VMoAs2 in Pmc21, (011) surface, slab: large; learned potential, on a structure that it relaxed and DFT didn't; ML-potential ΔE_ads(H₂O) on the ML-relaxed, not DFT-relaxed, structure: -0.92 eV; ML-potential ΔE_ads(NH₃) on the ML-relaxed, not DFT-relaxed, structure: -1.28 eV; E_ads(H₂O) − E_ads(NH₃) (MLIP energies, MLIP-relaxed geometry, no DFT relaxation): 0.361 eV
Al1 Ni6 Si1 in P4/mmm, (1 1 2)-oriented surface, slab: large; learned potential, on a structure that it relaxed and DFT didn't; ML-potential ΔE_ads(H₂O) on the ML-relaxed, not DFT-relaxed, structure: -0.42 eV; ML-potential ΔE_ads(NH₃) on the ML-relaxed, not DFT-relaxed, structure: -0.96 eV; E_ads(H₂O) − E_ads(NH₃) (MLIP energies, MLIP-relaxed geometry, no DFT relaxation): 0.544 eV
Al4 Ni15 Pd1 in P4/mmm, (1 1 5)-oriented surface, slab: large; learned potential, on a structure that it relaxed and DFT didn't; ML-potential ΔE_ads(H₂O) on the ML-relaxed, not DFT-relaxed, structure: -0.42 eV; ML-potential ΔE_ads(NH₃) on the ML-relaxed, not DFT-relaxed, structure: -0.89 eV; E_ads(H₂O) − E_ads(NH₃) (MLIP energies, MLIP-relaxed geometry, no DFT relaxation): 0.47 eV